Formula  Space group  System  Theory  Remark  Result
CdCu₂SiSe₂Te₂  Fmm2  biaxially strained by -1.5% in the (100) plane  r2SCAN50  -  computed smallest direct gap 3.529 eV
Al₂Ir₂FeMnTi₂  P4̄m2  -  rVV10  -  elastic constant C13 144.6 GPa; elastic constant C33 330.0 GPa; elastic constant C44 119.8 GPa; largest spin moment on one atom 0.957 μB; magnetocrystalline anisotropy (positive for an easy axis) -0.016 meV/atom; magnetocrystalline anisotropy per volume (positive for an easy axis) -0.185 MJ/m³
Rb₂TeBr₂Cl₂I₂  C2/m  uniaxial strain ε = -4.5% along [010]  HSE06  doubtful  electron effective mass 0.52 m_e
SnPb₇S₆Se₂  P2/m  biaxially strained by -1.5% in the (100) plane  MACE-MPA-0 (machine-learned potential)  -  volume 27.3 Å³/atom